First-principles data

When rhombohedral Sn2TlKBr6 (R3) is calculated with PET-OMat-S (machine-learned potential), the bulk modulus is 5 GPa. When monoclinic SnPtS2Se (C2/m) is calculated with r²SCAN+rVV10, the bulk modulus is 30 GPa. We ran PET-OMAD-S (machine-learned potential) on monoclinic AlGaS2Se (Cm) and found that its bulk modulus is 31 GPa. We ran hybrid DFT (HSE06) on tetragonal MnTa2 (I4/mcm) and found that its bulk modulus is 142 GPa. When monoclinic GaBiS3 (P21/m) is calculated with MACE-MPA-0 (machine-learned potential), the bulk modulus is 22 GPa. When hexagonal Ga5IrTa3 (P-62m) is calculated with DFT (PBEsol), the bulk modulus is 180 GPa. When triclinic VS2IBr (P-1) is calculated with rVV10, the bulk modulus is 26 GPa. When tetragonal InGd5 (P4/mmm) is calculated with SevenNet-0 (machine-learned potential), the bulk modulus is 39 GPa. We ran MACE-MPA-0 (machine-learned potential) on CaSc2Pt3 (P4/mmm) and found that its bulk modulus is 92 GPa. When orthorhombic Be4MgS2Se3 (Imm2) is calculated with DFT (PBEsol), the bulk modulus is 77 GPa. We ran Stillinger-Weber (force field) on rhombohedral ZnCd3STe3 (R3m) and found that its bulk modulus is 49 GPa. We ran MACE-MPA-0+D3(BJ) (machine-learned potential) on YSbOS2 (P4/nmm) and found that its bulk modulus is 63 GPa.